{"formula": "the reaction Al(CH3)3* → Al(CH3)2* + CH3* on Al-terminated Al3Ta(110) precovered with 8.6 Cl per nm²", "case": "1.4 nm² cell", "xc": "harmonic transition-state theory on RPBE//rev-vdW-DF2", "remark": "the layer has a lower arrangement that the search missed; the surface itself rearranges; counts from the reactant's rearranged layer; the top may be too high, as its layer is in a higher form than the reactant's; may include a further rebuilding of the surface; any barrier to entering the layer is left out; only an estimate, as no saddle converged", "common logarithm of the reaction probability per surface collision from the gas phase at 300 °C, layer blocking not included": -17.0}